{"compound": "Li5V12O30", "space_group": "No. 10", "method": "r2SCAN meta-GGA", "volume per atom [Å³/atom]": 11.3}
{"compound": "Pd4Al", "space_group": "I4/m", "system": "(110) surface", "method": "r2SCAN meta-GGA", "surface energy σ [J m⁻²]": 1.73}